* Cl-covered α-cristobalite SiO₂(101) (Cl coverage 4.9 nm⁻²), reaction Cl* + MoOCl4 → MoOCl5* (bound by one of its O in the place of that Cl), 1.63 nm² surface unit cell, gas-phase pressure of 10 Pa: transition-state theory on ωB97M-V//r2SCAN+rVV10 (remark: r2SCAN+rVV10 missed its lab check on sticking probabilities; the product can fall back, so it assumes a further step that takes 1 s; with estimated vibrations) log10 of the net rate per site in s⁻¹, ignoring competing reactions (150 °C) -17.8, log10 of the net rate per site in s⁻¹, ignoring competing reactions (250 °C) -17.1, log10 of the net rate per site in s⁻¹, ignoring competing reactions (350 °C) -16.5, log10 of the net rate per site in s⁻¹, ignoring competing reactions (450 °C) -16.1
* bare iridium(111), reaction RuCp2 → C10H9Ru* + H* (by C-H scission; RuCp2 = bis(cyclopentadienyl)ruthenium), 1.02 nm² surface unit cell, gas-phase pressure of 10 Pa: transition-state theory on rev-vdW-DF2//r2SCAN+rVV10 (remark: this method missed its lab check on sticking probabilities; a higher saddle may lie on the way; assumes that the H is carried off; crowded by its periodic images; the adsorbed molecule has a nearly broken bond) log10 of the net rate per site in s⁻¹, ignoring competing reactions (150 °C) -1.0, log10 of the net rate per site in s⁻¹, ignoring competing reactions (250 °C) 1.7, log10 of the net rate per site in s⁻¹, ignoring competing reactions (350 °C) 3.5, log10 of the net rate per site in s⁻¹, ignoring competing reactions (450 °C) 4.0
* bare copper(111), reaction SiC4H11* → C4H9* + SiH* + H* at a full inhibitor layer of butylsilane (bound by SiH3(nBu) → SiC4H11* + ½ H2; 6.1 per nm²), A = 1.48 nm² per cell: transition-state theory on r2SCAN+rVV10 (remark: this method missed its lab check on layers' densities and losses; a higher saddle may lie on the way; a surface atom is also pulled from its site; other bonds change too; the product can fall back, so it assumes a further step that takes 1 s; the products may lie far above their lowest places; with estimated vibrations) log10 of the net rate per site in s⁻¹, ignoring competing reactions (150 °C) -17.6, log10 of the net rate per site in s⁻¹, ignoring competing reactions (250 °C) -14.4, log10 of the net rate per site in s⁻¹, ignoring competing reactions (350 °C) -12.2, log10 of the net rate per site in s⁻¹, ignoring competing reactions (450 °C) -10.6
* bare tungsten(110), reaction SiH3(NSi2H6) → SiH2(NSi2H6)* + H* at a full inhibitor layer of aniline (bound by aniline → C6H6N* + ½ H2; 2.7 per nm²), less one molecule per cell,, 1.48 nm² surface unit cell, gas-phase pressure of 10 Pa: transition-state theory on r2SCAN+rVV10 (remark: not checked against measurements; from a constrained structure, not a true saddle; with estimated vibrations) log10 of the net rate per site in s⁻¹, ignoring competing reactions (150 °C) 4.4, log10 of the net rate per site in s⁻¹, ignoring competing reactions (250 °C) 4.3, log10 of the net rate per site in s⁻¹, ignoring competing reactions (350 °C) 4.3
* bare Ru(0001), reaction HfCp2Me2 → C12H15Hf* + H* (by C-H scission; HfCp2Me2 = bis(cyclopentadienyl)dimethylhafnium) at a full inhibitor layer of acetic acid (bound by AcOH → C2H3O2* + ½ H2; 7.6 per nm²), less one molecule per cell,, 1.57 nm² cell, gas at 10 Pa: transition-state theory on rev-vdW-DF2//r2SCAN+rVV10 (remark: not checked against measurements; a higher saddle may lie on the way; a product has no bond to the surface, and might desorb; from a constrained structure, not a true saddle; includes a rearrangement of the surface; other bonds change too; the inhibitors move aside, over an unknown barrier; with estimated vibrations) log10 of the net rate per site in s⁻¹, ignoring competing reactions (150 °C) -32.7, log10 of the net rate per site in s⁻¹, ignoring competing reactions (250 °C) -27.1, log10 of the net rate per site in s⁻¹, ignoring competing reactions (350 °C) -23.3
* amorphous Al₂O₃ with 7.2 OH/nm², reaction O-H* + WCl5 → O-WCl4* + HCl at a full inhibitor layer of bis(dimethylamino)dimethylsilane (bound by SiMe2(NMe2)2 + H* → SiC4H12N* + C2H7N; 1.8 per nm²), 1.11 nm² surface unit cell, gas-phase pressure of 10 Pa: transition-state theory on rev-vdW-DF2//r2SCAN+rVV10 (remark: not checked against measurements; from a constrained structure, not a true saddle; one patch of a glass that a learned potential made; the slab has a lower form; the top may be a constrained point on the way into the layer; with estimated vibrations) log10 of the net rate per site in s⁻¹, ignoring competing reactions (250 °C) -0.2, log10 of the net rate per site in s⁻¹, ignoring competing reactions (400 °C) -0.4, log10 of the net rate per site in s⁻¹, ignoring competing reactions (550 °C) -0.4
* a-HfO₂ surface covered with fluorine at 6.7 atoms/nm², reaction MoO2Cl2 → MoO2Cl* + Cl* at a full inhibitor layer of butanethiol (bound by BuSH + F* → C4H9S* + HF; 4.2 per nm²), 1.19 nm² surface unit cell, gas-phase pressure of 10 Pa: transition-state theory on HSE06-D3(BJ)//r2SCAN+rVV10 (remark: not checked against measurements; from a constrained structure, not a true saddle; one patch of a glass that a learned potential made; other bonds change too; the product can fall back, so it assumes a further step that takes 1 s; the slab has a lower form; with estimated vibrations) log10 of the net rate per site in s⁻¹, ignoring competing reactions (250 °C) -10.7, log10 of the net rate per site in s⁻¹, ignoring competing reactions (400 °C) -11.3, log10 of the net rate per site in s⁻¹, ignoring competing reactions (550 °C) -11.6
* Cu2O(100) with 5.6 bridging OH per nm² (a model of copper's native oxide), carrying the product of Mo(cht)(CO)3 → Mo(cht)(CO)2* + CO, reaction Mo(cht)(CO)2* + H2 → MoH(CO)2(cht·H)*, 1.43 nm² surface unit cell, gas-phase pressure of 10 Pa: transition-state theory on HSE06-D3(BJ)//r2SCAN+rVV10 (remark: not checked against measurements; the product can fall back, so it assumes a further step that takes 1 s; the reference surface relaxed to a lower form; with estimated vibrations) log10 of the net rate per site in s⁻¹, ignoring competing reactions (150 °C) -16.1, log10 of the net rate per site in s⁻¹, ignoring competing reactions (250 °C) -15.0, log10 of the net rate per site in s⁻¹, ignoring competing reactions (350 °C) -14.2, log10 of the net rate per site in s⁻¹, ignoring competing reactions (450 °C) -13.6
* bare platinum(111), reaction C4H10O3P* + H2O → BuPO3H2 + OH* at a full inhibitor layer of butylphosphonic acid (bound by BuPO3H2 → PC4H10O3* + ½ H2; 4.8 per nm²), 1.67 nm² surface unit cell, gas-phase pressure of 10 Pa: transition-state theory on r2SCAN+rVV10 (remark: this method missed its lab check on layers' densities and losses; a higher saddle may lie on the way; other bonds change too) log10 of the net rate per site in s⁻¹, ignoring competing reactions (150 °C) -19.1, log10 of the net rate per site in s⁻¹, ignoring competing reactions (250 °C) -13.5, log10 of the net rate per site in s⁻¹, ignoring competing reactions (350 °C) -9.7, log10 of the net rate per site in s⁻¹, ignoring competing reactions (450 °C) -7.1
* TiN(111) with a full monolayer of O at the next-layer N lattice sites and 1/3 ML H bonded to O, reaction O-H* + Ru(acac)2(CO)2 → O-Ru(acac)(CO)2* + Hacac (Ru(acac)2(CO)2 = bis(acetylacetonato)dicarbonylruthenium), 1.62 nm² surface unit cell, gas-phase pressure of 10 Pa: transition-state theory on r2SCAN+rVV10 (remark: this method missed its lab check on sticking probabilities; from a constrained structure, not a true saddle; its electronic state is in doubt; with estimated vibrations) log10 of the net rate per site in s⁻¹, ignoring competing reactions (150 °C) -3.6, log10 of the net rate per site in s⁻¹, ignoring competing reactions (250 °C) -4.2, log10 of the net rate per site in s⁻¹, ignoring competing reactions (350 °C) -4.5, log10 of the net rate per site in s⁻¹, ignoring competing reactions (450 °C) -4.8
* OH-functionalized 4H-SiC(0001) with one group on each top-layer Si atom, reaction Ru(dmbd)(CO)3 → Ru(dmbd)(CO)2* + CO (Ru(dmbd)(CO)3 = tricarbonyl(2,3-dimethylbutadiene)ruthenium), 0.98 nm² surface unit cell, gas-phase pressure of 10 Pa: transition-state theory on optB88-vdW//r2SCAN+rVV10 (remark: r2SCAN+rVV10 missed its lab check on sticking probabilities; from a constrained structure, not a true saddle; on the hexagonally stacked one of this polytype's two terraces; with estimated vibrations) log10 of the net rate per site in s⁻¹, ignoring competing reactions (150 °C) -18.3, log10 of the net rate per site in s⁻¹, ignoring competing reactions (250 °C) -15.4, log10 of the net rate per site in s⁻¹, ignoring competing reactions (350 °C) -13.4, log10 of the net rate per site in s⁻¹, ignoring competing reactions (450 °C) -11.9
* bare cobalt(0001), reaction CoCp(CO)2 → Co(CO)2* + C5H5* (CoCp(CO)2 = dicarbonyl(cyclopentadienyl)cobalt), 0.84 nm² surface unit cell, gas-phase pressure of 10 Pa: transition-state theory on optB88-vdW//r2SCAN+rVV10 (remark: r2SCAN+rVV10 missed its lab check on sticking probabilities; a higher saddle may lie on the way; a lower path may exist; a structure isn't fully relaxed; an unconfirmed saddle; other bonds change too; the product can fall back, so it assumes a further step that takes 1 s; with estimated vibrations) log10 of the net rate per site in s⁻¹, ignoring competing reactions (150 °C) 0.9, log10 of the net rate per site in s⁻¹, ignoring competing reactions (250 °C) 0.8, log10 of the net rate per site in s⁻¹, ignoring competing reactions (350 °C) 0.8, log10 of the net rate per site in s⁻¹, ignoring competing reactions (450 °C) 0.8
* amorphous MoO₃ with 4.1 OH/nm² (model of the native oxide on Mo), reaction O-[C4H12NSi]* + Ru(EtCp)2 → O-Ru(EtCp)* + [C4H12NSi]EtCp (Ru(EtCp)2 = bis(ethylcyclopentadienyl)ruthenium) at a full inhibitor layer of bis(dimethylamino)dimethylsilane (bound by SiMe2(NMe2)2 + H* → SiC4H12N* + C2H7N; 2.0 per nm²), 1.46 nm² surface unit cell, gas-phase pressure of 10 Pa: transition-state theory on optB88-vdW//r2SCAN+rVV10 (remark: not checked against measurements; a structure isn't fully relaxed; from a constrained structure, not a true saddle; one patch of a glass that a learned potential made; with estimated vibrations) log10 of the net rate per site in s⁻¹, ignoring competing reactions (150 °C) -24.5, log10 of the net rate per site in s⁻¹, ignoring competing reactions (250 °C) -19.9, log10 of the net rate per site in s⁻¹, ignoring competing reactions (350 °C) -16.8
* Ge(100)-(2×1), with one H on each dimer atom, reaction Ge-H* + SiCl4 → Ge-Cl* + SiHCl3, 1.28 nm² cell, gas at 10 Pa: transition-state theory on r2SCAN+rVV10 (remark: this method missed its lab check on sticking probabilities) log10 of the net rate per site in s⁻¹, ignoring competing reactions (150 °C) -14.4, log10 of the net rate per site in s⁻¹, ignoring competing reactions (250 °C) -11.5, log10 of the net rate per site in s⁻¹, ignoring competing reactions (350 °C) -9.6, log10 of the net rate per site in s⁻¹, ignoring competing reactions (450 °C) -8.2
* hydroxylated h-La₂O₃(0001) with 10.0 OH nm⁻², reaction Ru(dmbd)(CO)3 → Ru(dmbd)(CO)2* + CO (Ru(dmbd)(CO)3 = tricarbonyl(2,3-dimethylbutadiene)ruthenium), 1.20 nm² surface unit cell, gas-phase pressure of 10 Pa: transition-state theory on optB88-vdW//r2SCAN+rVV10 (remark: r2SCAN+rVV10 missed its lab check on sticking probabilities; a lower path may exist; the slab has a lower form; the surface has many forms, and lower ones may exist) log10 of the net rate per site in s⁻¹, ignoring competing reactions (150 °C) -7.7, log10 of the net rate per site in s⁻¹, ignoring competing reactions (250 °C) -6.5, log10 of the net rate per site in s⁻¹, ignoring competing reactions (350 °C) -5.7, log10 of the net rate per site in s⁻¹, ignoring competing reactions (450 °C) -5.1
* bare molybdenum(110), reaction MoF6 → MoF4* + F* + F* at a full inhibitor layer of butanethiol (bound by BuSH → C4H9S* + ½ H2; 5.9 per nm²), less one molecule per cell,, 1.54 nm² surface unit cell, gas-phase pressure of 10 Pa: transition-state theory on optB88-vdW//r2SCAN+rVV10 (remark: not checked against measurements; from a constrained structure, not a true saddle; the inhibitors move aside, over an unknown barrier; with estimated vibrations) log10 of the net rate per site in s⁻¹, ignoring competing reactions (250 °C) 4.2, log10 of the net rate per site in s⁻¹, ignoring competing reactions (400 °C) 4.1, log10 of the net rate per site in s⁻¹, ignoring competing reactions (550 °C) 4.1
* a-Si₂N₂O with mixed termination (1.7 NH₂ + 3.4 OH + 3.4 NH per nm²), reaction N-H* + Ru(PhEt)(Et-chd) → N-Ru(PhEt)(Et-chd·H)* (Ru(PhEt)(Et-chd) = (1-ethyl-1,4-cyclohexadiene)(ethylbenzene)ruthenium), 1.18 nm² surface unit cell, gas-phase pressure of 10 Pa: transition-state theory on HSE06-D3(BJ)//r2SCAN+rVV10 (remark: r2SCAN+rVV10 missed its lab check on sticking probabilities; a lower path may exist; its edge-sharing tetrahedra may be unusually reactive; one patch of a glass that a learned potential made; the product can fall back, so it assumes a further step that takes 1 s; the slab has a lower form; with estimated vibrations) log10 of the net rate per site in s⁻¹, ignoring competing reactions (150 °C) -21.8, log10 of the net rate per site in s⁻¹, ignoring competing reactions (250 °C) -20.7, log10 of the net rate per site in s⁻¹, ignoring competing reactions (350 °C) -20.0, log10 of the net rate per site in s⁻¹, ignoring competing reactions (450 °C) -19.5
* disordered RuO2 layer on Ru(0001), with 3.8 OH per nm² (a model of ruthenium's native oxide), reaction Ru(EtCp)2 → C14H17Ru* + H* (by C-H scission; Ru(EtCp)2 = bis(ethylcyclopentadienyl)ruthenium) at a full inhibitor layer of butylphosphonic acid (bound by BuPO3H2 + OH* → PC4H10O3* + H2O; 3.8 per nm²), less one molecule per cell,, 1.57 nm² cell, gas at 10 Pa: transition-state theory on rev-vdW-DF2//r2SCAN+rVV10 (remark: not checked against measurements; a higher saddle may lie on the way; an unconfirmed saddle; its electronic state is in doubt; one patch of a glass that a learned potential made; the product can fall back, so it assumes a further step that takes 1 s; the reference layer relaxed to a lower form; with estimated vibrations) log10 of the net rate per site in s⁻¹, ignoring competing reactions (150 °C) -31.2, log10 of the net rate per site in s⁻¹, ignoring competing reactions (250 °C) -28.1, log10 of the net rate per site in s⁻¹, ignoring competing reactions (350 °C) -25.9